Computed values

transition-state theory on optB88-vdW//r²SCAN+rVV10 run on amorphous SiO2 surface with an OH density of 4.1 nm⁻², reaction O-[C3H9Si]* + HfCl4 → O-HfCl3* + [C3H9Si]Cl at a full inhibitor layer of (dimethylamino)trimethylsilane (bound by SiMe3(NMe2) + H* → SiC3H9* + C2H7N; 2.8 per nm²), less one molecule per cell,, 1.45 nm² supercell, gas pressure 10 Pa (remark: not checked against measurements; one patch of a glass that a learned potential made; the slab has a lower form; with estimated vibrations) finished: log10[k(250 °C)/s⁻¹] for the adsorbed precursor state reacting = -2.5